DFT results

r²SCAN+rVV10 predicts that SiCl4 precursor or reactant on an unpassivated β-Si3N4(10-10) surface (coverage 0.76 per nm², reacted: split into SiCl2 (on N) and 2 × Cl (on Si), 2 Si-Cl bonds opened) (remark: not checked against measurements; other products may be lower) has an adsorption energy of the reacted state relative to the gas-phase molecule (negative if exothermic) of -6.64 eV.
HSE06 band edges on the r²SCAN+rVV10 line-up gives a shorted capacitor of wurtzite Zn0.67Mg0.33O (0001) between N-ended TiN(111) electrodes (8 cation planes thick, ordered alloy with zigzag chains of the rarer cation, rock-salt TiN strained to fit the film, abrupt single-domain model) (remark: this method missed its lab check; the electrode is strained by up to 6.1%; an electrode reconstructed; a band edge is near the Fermi level in r2SCAN+rVV10, so carriers may spill into the film) an electron Schottky barrier height with polarization pointing away from the interface of 0.64 eV, a conduction-band offset from the electrode Fermi level (P toward the interface) of 1.48 eV, a p-type SBH (polarization away from the interface) of 2.80 eV and a depth of the valence-band maximum below the electrode Fermi level (P toward the interface) of 1.96 eV.
DFT (LDA) predicts that Y-substituted polar orthorhombic Hf0.5Zr0.5O2 with Y on 12.5% of cation sites and 3.12% of the O sites vacant to compensate it (film orientation (111), biaxial strain -2%, alloy model: one Hf14Zr14Y4O62 SQS, domain state: single, tensor axes: 1 = long axis, 3 = P direction from the fluorite reference) (remark: not checked against measurements) has an elastic constant C44 of 73 GPa, an elastic constant C55 of 74 GPa and an elastic constant C66 of 103 GPa.
DFT-r2SCAN gives an In atom (bonded to 5 O; 3.77 Å from the defect) at interstitial H (charge -1; as H on metal; nearest metals Zn at 1.7 Å, Zn at 1.7 Å, Ga at 2.6 Å, Zn at 2.7 Å and Ga at 3.0 Å) in amorphous multicomponent oxide with In, Ga and Zn cations in a mole ratio of 1:3:6 (remark: such values missed their lab check, which had only other elements; a learned potential made the glass; usually not the lowest form at this charge) a quadrupole coupling constant C_Q of ¹¹⁵In of 264 MHz and a quadrupole asymmetry parameter η of 0.87.
DFT-PBEsol gives a suspended 0.64 nm diameter [111]-oriented nanowire of cobalt monoaluminide (CoAl) (No. 221) (14 atoms/cell, cell formula Al7Co7) a N_broken/N_bulk for bonds no longer than 2.93 Å in the ideal cut of 37 % and a share of atoms with fewer nearest neighbours than in the bulk (ideal cut) of 86 %.
rev-vdW-DF2 gives Cr(CO)6 adsorbed on Ir(111), with a quarter layer of O in fcc hollows (2×2) (coverage 0.98 per nm², intact) (remark: not checked against measurements; at best metastable, as a reacted form is lower in r2SCAN+rVV10) a ΔE_ads (negative means binding) of -0.51 eV.
harmonic transition-state theory on optB88-vdW//rev-vdW-DF2 gives the elementary step COOH* → CO2* + H* on the Si-terminated (011) surface of IrSi (axes b < a < c) (remark: the same calculation in rev-vdW-DF2 missed its lab check on barriers) a log10 of the rate constant of the forward reaction in s⁻¹ at 200 °C of 6.5, a log10 of the rate constant of the forward reaction in s⁻¹ at 300 °C of 7.6, a log10 of the rate constant of the forward reaction in s⁻¹ at 400 °C of 8.4 and a log₁₀(k_−1/s⁻¹), reverse step, per site with θ = 1 for each reacting adsorbate, T = 300 °C of 5.1.
optB88-vdW//rev-vdW-DF2 gives the reaction Ta(HCl)(NH)Cl2* → Ta(NH)Cl2* + HCl* on N-terminated ε-TaN(10-11) (remark: the same calculation in rev-vdW-DF2 missed its lab check; a reactant or product has no intact minimum) a reaction barrier measured from the adsorbed reactant of 0.60 eV.
DFT-PBEsol gives W-for-Al substitution at the Σ5 (310)[001] symmetric tilt grain boundary in RuAl of CsCl type (one segregated atom for every 0.84 nm² of boundary) (remark: not checked against measurements) a change in Griffith work of interfacial separation per solute atom (Rice-Wang, negative if embrittling), solute at the energetically preferred site on either fracture surface of -0.21 eV.
r²SCAN+rVV10 predicts that one Sr atom on a freestanding ML h-BN membrane with a single B-site vacancy (V_B) (remark: this method missed its lab check) has an adsorption energy at the most stable site, relative to the isolated atom (positive = bound) of 6.91 eV, a transition-state energy for penetration relative to the free atom of -2.22 eV, a most favorable site energy measured from bulk strontium of -4.93 eV, an E_f of the penetration transition state (μ_Sr = bulk Sr) of -0.24 eV, an energy of the most strongly bound site measured from the adatom state on the pristine sheet of -6.68 eV and a saddle-point energy for permeation through the sheet, relative to an adatom on the pristine sheet of -1.99 eV.
DFT-PBEsol gives the band of the rock of CH3 bonded to N (the 2nd highest in wavenumber of 3 such; one mode per cell) at the reacting site after the step O-H* + Mo(NtBu)2(NMe2)2 → O-Mo(NtBu)2(NMe2)* + HNMe2 on α-cristobalite SiO2(101) surface with 4.9 single silanol groups per nm² (cell covering 1.6 square nanometres) (remark: not checked against measurements; the product may have lower forms) an IIR per cell (E ⊥ surface) of 0.0 km/mol.
r²SCAN-D4//ωB97X-D3(BJ) predicts that the gas-phase ion-pair formation e⁻ + acnac → CH3NCCHC(O)CH3⁺ + CH3⁻ + e⁻ (parent molecule: the neutral radical of the 4-methylamino-3-penten-2-onato ligand) (remark: not checked against measurements) has a 0 K thermochemical limit for the reaction of 9.65 eV.
rev-vdW-DF2 gives CH* on W(110) (1.14 nm² of surface per periodic cell) (remark: at best metastable in rev-vdW-DF2; lies above a mixture of thinner and denser layers in rev-vdW-DF2) a mean reaction energy per adsorbate for forming the adlayer from CH4(g) and H2(g), at 11.4 nm⁻² of 0.64 eV.
HSE06 on r²SCAN+rVV10 geometries gives a free-standing (110) film of 6 cation layers cut from tetragonal (P42/nmc) ZrO2 (indexed on a 3.6 × 3.6 × 5.2 Å cell, in-plane lattice relaxed, with areas as cut, bare) (remark: not checked against measurements) a surface energy (mean of both faces) of 1.7 J/m^2, an E − E(bulk monoclinic P21/c) of 556.8 meV per cation, an energy of the uncleaved crystal above the bulk monoclinic phase (space group P21/c) of 95.3 meV per cation and an absolute value of the vacuum-level discontinuity across the film of 0.02 eV.
ωB97X-D3(BJ) gives gaseous NiHI (name: hydridoiodonickel) a Ni–H separation of 1.512 Å, a Ni–I separation of 2.426 Å and a bond angle ∠(H–Ni–I) of 148 degrees.
ωB97M-V/SMD//B3LYP-D4 gives Si–Si bond hydrolysis by liquid water at the (100)-like Si(OH)F-Si edge site of the H-terminated Si10 cage cluster (neat H₂O, direct path not via an adduct, 3 added explicit H₂O) (remark: this method missed its lab check) a gas-phase electronic contribution to the activation free energy at 25 °C of 76.2 kJ mol⁻¹, a continuum solvation contribution to the Gibbs energy of activation at 25 °C of -50.1 kJ mol⁻¹, a vibrational zero-point term in the activation Gibbs energy at T = 25 °C of 1.0 kJ mol⁻¹, a thermal enthalpy component of the free energy barrier at 25 °C of -1.5 kJ mol⁻¹ and a −TΔS contribution to ΔG‡ at 25 °C of 48.0 kJ mol⁻¹.
B2GP-PLYP-D3(BJ)//ωB97X-D3(BJ) predicts that gas-phase TaF2⁺ production via e⁻ + TaF2(NH2) → TaF2⁺ + NH2 + 2e⁻ (remark: not checked against measurements) has a 0 K thermochemical limit for the reaction of 12.60 eV.
r²SCAN + Boltzmann transport with a constant relaxation time gives ZrMoSi (Pnma) (r2SCAN structure, axes b < a < c) (remark: this method missed its lab check on Hall coefficients for a constant mean free path; a component's sign depends on the scattering that is assumed) a low-field ordinary Hall constant at 295 K for a field applied along the a direction (positive if hole-like) of -0.711 ×10⁻¹⁰ m³/C, an ordinary RH (B ∥ b, B → 0, 295 K) of -6.43 ×10⁻¹⁰ m³/C, a normal Hall coefficient at 295 K in a weak magnetic field parallel to c (negative for n-type conduction) of 0.635 ×10⁻¹⁰ m³/C and an ordinary ⟨RH⟩ (295 K, B → 0, orientation average) of -2.17 ×10⁻¹⁰ m³/C.
r²SCAN+rVV10 gives the reaction N-H* + Ru(PhEt)(Et-chd) → N-Ru(Et-chd)(PhEt·H)* (Ru(PhEt)(Et-chd) = (1-ethyl-1,4-cyclohexadiene)(ethylbenzene)ruthenium) on AlN(0001) with 3/4 ML NH2 and 1/4 ML NH3 on the top-layer Al atoms (cell footprint 1.00 nm²) (remark: includes a surface proton's move; the polar slab has an unscreened field) a d_H-C (new bond, product state) of 1.09 Å and a d_Ru-N (new bond, product state) of 2.26 Å.
HSE06 ΔSCF on r²SCAN+rVV10 geometries predicts that an F atom (bonded to Al of the surface) of reacted XeF2 (split into Xe (with no bond to the surface) and 2 × F (on Al)) on a-Al2O3 (7.2 OH/nm²) (adsorbate coverage of 0.90 per nm²) (remark: its lab check passed, but had no case like this; one small patch, and a learned potential made the glass; the surface is metastable, as it has a lower form; other products may be lower) has a F 1s BE (vs. E_vac of the adsorbate-free surface, one-point calibration to experiment) of 689.79 eV.
DFT (LDA) predicts that Lu-doped wurtzite GaN with Lu on 8.33% of cation sites (fully relaxed, single Ga44Lu4N48 SQS, single domain) (remark: not checked against measurements) has an e33 of 1.05 C m⁻², an e31 of -0.50 C m⁻², an e15 of -0.31 C m⁻² and an e31,f piezoelectric coefficient of a substrate-clamped film of -0.84 C m⁻².
ωB97M-V/SMD//B3LYP-D4 predicts that the second transition state in the aqueous cleavage of the Si-N bond of Si(OH)3-N(SiH3)2 (a cluster model of silicon nitride) by water (helped by NH4⁺) (3 further explicit waters, etchant at 1 mol/L, associative path; at this point: Si-N breaks and 2 H transfers) has a WBI of the Si–N bond to the leaving group of 0.38, an intrinsic atomic orbital partial charge on the central silicon atom of 1.85 e and an intrinsic atomic orbital (IAO) charge of the departing nitrogen of -1.10 e.
HSE06-D3(BJ)//r²SCAN+rVV10 predicts that the reaction Sn (second layer) + Si (top layer) → Sn (top layer) + Si (second layer) (direct exchange between the top two layers; the two bonded atoms swap places directly, with no adatom or vacancy to help) on clean silicon (001) 2×1 surface under an equibiaxial in-plane strain of +3.0% (cell cross-section 2.51 nm² parallel to the surface) (remark: not checked against measurements) has a forward reaction barrier, Ea,fwd of 1.48 eV and a reverse barrier of 1.86 eV.
scalar-relativistic PBE0 gives a pair of neutral Cr and Ba atoms in vacuum (lowest-energy state found, classical scattering from the repulsive branch, as a function of c.m. collision energy) (remark: not checked against measurements) a σm at 100 eV of 4.45 Å², a σm at 300 eV of 2.78 Å², a σm at 1000 eV of 1.49 Å² and a σm at 3000 eV of 0.783 Å².